Q: What does GGA-PBEsol give for monoclinic gallium(III) sulfide(010) surface (12.8 Å film)?
A: The surface formation energy is 0.52 J/m2.

Task: estimate the r²SCAN result for orthorhombic ordered TiGa0.5Al0.5(110) surface [Pmmm, No. 47] (9.3 Å film) (remark: doubtful: it includes the strain energy of another functional's geometry).
Answer: surface formation energy 1.79 J/m2